LaPd3–AlN (000-1) interface by r2SCAN with HSE06 band edges (remark: this method failed its lab check) -> Schottky barrier to the conduction band 2.48 eV, Schottky barrier to the valence band 3.13 eV
Pm-3m VRh3 (110) on an I-42d CuGaS2 (110) substrate by r2SCAN+rVV10 with HSE06 band edges (remark: this method failed a lab check: a barrier's change between two metals on one substrate) -> Schottky barrier to the conduction band 1.15 eV, Schottky barrier to the valence band 1.03 eV
ScPd–AlSb (001) interface by r2SCAN with HSE06 band edges (remark: this method failed its lab check) -> Schottky barrier to the conduction band 0.72 eV, Schottky barrier to the valence band 0.85 eV
Mo3Si–AlAs (001) interface by r2SCAN with HSE06 band edges (remark: this method failed a lab check: a barrier's change between two contacts on one III–V crystal; this method failed a lab check: a barrier's change between two nitrides or other such compounds on Si or Ge) -> Schottky barrier to the conduction band 0.87 eV, Schottky barrier to the valence band 1.12 eV
Fm-3m LaSb (100) on a P2_12_12_1 GeF2 (011) substrate by r2SCAN+rVV10 with HSE06 band edges (remark: this method failed a lab check: a barrier's change between two metals on one substrate) -> Schottky barrier to the conduction band 2.35 eV, Schottky barrier to the valence band 2.79 eV
Fm-3m Fe3Si (100) on a P4/nmm ThOTe (001) substrate by r2SCAN+rVV10 with HSE06 band edges (remark: this method failed a lab check: a barrier's change between two metals on one substrate) -> Schottky barrier to the conduction band -0.11 eV, Schottky barrier to the valence band 0.65 eV
Cu3Au(111) on Al2O3(01−12) (corundum structure) by r2SCAN+rVV10 with HSE06 band edges -> Schottky barrier to the conduction band 4.14 eV
Ni3Si–Si (111) interface, with interfacial Zr by r2SCAN with HSE06 band edges (remark: this method failed its lab check) -> Schottky barrier to the conduction band 0.50 eV, Schottky barrier to the valence band 0.62 eV
La3Sn7–CdS (10-10) interface by r2SCAN with HSE06 band edges (remark: this method failed its lab check) -> Schottky barrier to the conduction band -0.13 eV, Schottky barrier to the valence band 2.29 eV
RuB2 on Ge(001) by r2SCAN with HSE06 band edges (remark: this method failed its lab check) -> Schottky barrier to the conduction band 0.54 eV, Schottky barrier to the valence band 0.11 eV
F as an interstitial at the interface of NiGe(010) on Ge(001), 1.55×10¹⁴ per cm² by HSE06 (remark: another sort of site lies lower; a lone dopant may differ; an idealized interface; the same calculation in r2SCAN failed its lab check) -> electron Schottky barrier height 0.48 eV, valence-band Schottky barrier 0.27 eV
Pm-3m PrMg(110) on P63mc GaN(11-20) by r2SCAN+rVV10 with HSE06 band edges (remark: this method failed a lab check: a barrier's change between two metals on one substrate; 4f levels left out) -> Schottky barrier to the conduction band 1.14 eV, Schottky barrier to the valence band 2.06 eV
P63/mmc Tm(10-11) on P42/mnm SnO2(110) by r2SCAN+rVV10 with HSE06 band edges (remark: this method failed a lab check: a barrier's change between two metals on one substrate; 4f levels left out) -> Schottky barrier to the conduction band -0.67 eV, Schottky barrier to the valence band 3.52 eV
W2B–InAlAs2 (001) interface by r2SCAN with HSE06 band edges (remark: this method failed its lab check) -> Schottky barrier to the conduction band 0.69 eV, Schottky barrier to the valence band 0.67 eV
Ca5Ge3–SiGe (001) interface by r2SCAN with HSE06 band edges -> Schottky barrier to the conduction band 0.52 eV, Schottky barrier to the valence band 0.52 eV
Rh2Si–O-terminated diamond (110) interface by r2SCAN with HSE06 band edges (remark: this method failed its lab check) -> Schottky barrier to the conduction band 3.46 eV, Schottky barrier to the valence band 1.84 eV